DFT results

Compound & Case & Functional & Remark & Electronic energy of reaction [eV] & ΔG at 200 °C with each gas at 1 bar [eV] & ΔG at 300 °C with each gas at 1 bar [eV] & ΔG at 400 °C with each gas at 1 bar [eV] \\
\hline
reaction Co(EtCp)2(g) + 5 (CH3)3CNH2(g) → Co(s) + 5 CH3C(CH2)NH2(g) + 19/2 C2H4(g) & - & rev-vdW-DF2 & this method missed its lab check, putting depositions too far uphill & 11.04 & 3.20 & 1.74 & 0.30 \\
the reaction 2 MoO2F2(g) + 3/2 CH3CH2I(g) → Mo(s) + MoOF4(g) + 3 CO(g) + 3 H2(g) + 3/2 HI(g) & - & rev-vdW-DF2 & this method missed its lab check, putting depositions too far uphill & 6.01 & 2.09 & 1.45 & 0.81 \\
reaction 7 Al(C2H5)3(g) + ZrCl4(g) → ZrAl3(s) + 4 Al(C2H5)2Cl(g) + 13 C2H4(g) + 13/2 H2(g) & - & RPBE//rev-vdW-DF2 & this method missed its lab check, putting depositions too far uphill & 8.95 & -2.23 & -4.19 & -6.13 \\
the reaction 4 Ti(CH3)Cl3(g) + 3/2 N2H4(g) → TiN(s) + 3 TiCl4(g) + 4 CH3(g) + 2 NH3(g) & - & RPBE//rev-vdW-DF2 & this method missed its lab check, putting depositions too far uphill & 1.52 & -0.88 & -1.30 & -1.71 \\
reaction Ir(hfac)(CO)2(g) + 15/4 O2(g) → Ir(s) + 5/2 CF2O(g) + 9/2 CO2(g) + HF(g) & hfac: hexafluoroacetylacetonate & optB88-vdW//rev-vdW-DF2 & this method missed its lab check, putting depositions too far uphill & -16.37 & -18.66 & -19.12 & -19.59 \\
reaction Cu(acac)2(g) + 3/2 [AlCl3]2(g) + 5/2 H2(g) → CuAl(s) + 2 Al(acac)Cl2(g) + 5 HCl(g) & acac: acetylacetonate & r²SCAN+rVV10//rev-vdW-DF2 & this method missed its lab check, putting depositions too far uphill & 1.10 & -0.28 & -0.57 & -0.85 \\
reaction Cu(hfac)(vtms)(g) + 11/6 [AlH(CH3)2]3(g) → CuAl2(s) + AlH2(hfac)(g) + 5/2 Al(CH3)3(g) + vtms(g) + 7/2 CH4(g) & hfac: hexafluoroacetylacetonate, vtms: vinyltrimethylsilane, SiC5H12 & optB88-vdW//rev-vdW-DF2 & this method missed its lab check, putting depositions too far uphill & -1.02 & -4.33 & -5.02 & -5.68 \\
reaction Ni(tmeda)Cl2(g) + 2 [Al(CH3)2Cl]2(g) → NiAl(s) + 3 Al(CH3)Cl2(g) + tmeda(g) + 5 CH3(g) & tmeda: tetramethylethylenediamine & r²SCAN+rVV10//rev-vdW-DF2 & this method missed its lab check, putting depositions too far uphill & 9.14 & 3.93 & 2.99 & 2.06 \\